At the hybrid DFT (HSE06) level, orthorhombic KCu₂NbS₄ (space group Ama2, No. 40) shows a computed energy band gap of 2.68 eV.
According to DFT-PBE, Li2PdPt (space group P-6m2) has a V/N of 14.0 A^3/atom.
According to r2SCAN+rVV10, MgHgP4 (space group Pc) has a V/N of 22.8 A^3/atom.
At the self-consistent phonons (a learned potential corrected by PBEsol, on DFT's structure as the potential relaxed it when warm) level, tetragonal RbScSi (space group P4/nmm, No. 129) (temperature: 300) shows a static frequency of the softest superlattice mode at room temperature from SCPH using an interatomic potential corrected to PBEsol of 30 cm^-1, a static ω_min of the cell-doubling modes (SCPH, 300 K, PBEsol-corrected potential) of 30 cm^-1, a static SCPH frequency of the lowest Γ-point optical mode at room temperature with a PBEsol-corrected potential of 63 cm^-1, an anharmonicity score σ^A at room temperature from SCPH using an ML potential corrected to PBEsol of 0.23, a volume per atom at room temperature (SCPH, PBEsol-corrected ML potential) of 31.25 A^3/atom and a SCPH phonon free energy at room temperature using a machine-learned potential corrected to PBEsol of -34.1 meV per atom.
According to DFT (r2SCAN), tetragonal SrAu₂Al₂ (space group P4/nmm, No. 129) has a flat-surface solar absorptance of 29 %, a quasi-static Q_LSPR (−ε1/ε2) at 633 nm of 0.73, a 633 nm reflectivity of 67 %, a visible light transmittance of a film 10 nm thick of 29 %, a ΔR between polarizations at 633 nm of 10 points and a ratio of the second-largest to the largest principal plasma energy of 1.
According to DFT (r2SCAN), cubic Li₂SnSb (space group Fm3̄m, No. 225) has an E_f of -0.34 eV atom⁻¹.
At the DFT (r2SCAN) level, rhombohedral ordered Na₀.₅Li₀.₅NbO₃ (space group R3, No. 146) shows a net magnetization of 0.00 μ_B/atom.
According to r2SCAN+rVV10, averaged at 300 K, tetragonal ZrGeO₄ (space group I4₁/a, No. 88) has a ⟨mh*⟩ of 3.29 m_0.
At the DFT (r2SCAN) level, NbO(PO4) (space group P4/n) shows an ε(0) of 11.1.
According to r2SCAN+rVV10, K2PtSe2 (space group Immm) has a calculated density of 5.43 g/cm³, an energy above the lowest-energy combination of other phases of -98 meV per atom and a cohesive energy Ec of 3.74 eV atom⁻¹.
At the DFT (r2SCAN) level, tetragonal PrPd₂Ag₇ (space group P4/mmm, No. 123) shows a shear modulus G of 30 GPa and an elastic modulus (E) of 83 GPa.
At the PET-MAD, anharmonic (SCPH), static frequency at 300 K, on a structure that the potential relaxed and DFT didn't level, hexagonal CsAlF₄ (temperature: 300) shows a static frequency of the lowest Γ-point optical phonon at room temperature from SCPH with a machine-learned potential of 51 cm^-1.
At the a calculation of the electrons' pair interaction (RPA screening on LDA's bands) level, trigonal La₂Th (space group P3̄m1, No. 164) shows a screened Coulomb interaction parameter μ of 0.41.
At the DFT-PBEsol level, SrPtAs (space group P213) (wavelength: 633, thickness: 10) shows a flat-surface solar absorptance of 53 %, a visible light transmittance of a 10 nm thick film of 31 % and a spectral width of the hyperbolic region of 0.00 eV.
At the DFT-PBE level, tetragonal ZrTiSn (space group I4/mmm, No. 139) shows a largest atomic magnetic moment of 0.51 Bohr magnetons, a magnetisation μ0M of 0.00 T, an abs((N_↑ − N_↓)/(N_↑ + N_↓)) at EF of 0.0 % and an energetic preference for ferromagnetism over the lowest-lying alternative ordering of -7 meV per magnetic atom.
At the r2SCAN+rVV10 level, Ga2TeS2 (space group I41md) shows a calculated density of 4.34 g/cm³, an energy above the lowest-energy combination of other phases of -18 meV per atom and a cohesive energy Ec of 3.63 eV atom⁻¹.